Computed values

compound & space group & system & functional & remark & ballistic Landauer conductance [G₀] & Sharvin conductance per unit area [×10¹⁵ S/m²] & ballistic conductance per unit area relative to bulk & electrical conductivity normalized to the bulk value for the same constant relaxation time \\
\hline
tetragonal diplatinum silicide (Pt$_2$Si) & I4/mmm & free-standing [001] nanowire (d = 0.63 nm), longitudinal transport at 300 K, one 12-atom Pt$_8$Si$_4$ unit per period & RPBE on rescaled r2SCAN geometries & not checked against measurements & 2.67 & 0.650 & 0.669 & 0.225 \\
tetragonal Ru$_2$Al$_3$ intermetallic & I4/mmm & free-standing [100] nanowire (d = 0.92 nm), longitudinal transport at 300 K, one 15-atom Al$_9$Ru$_6$ unit per period & DFT (r2SCAN) & not checked against measurements; another spin state competes & 6.38 & 0.750 & 1.54 & 1.16 \\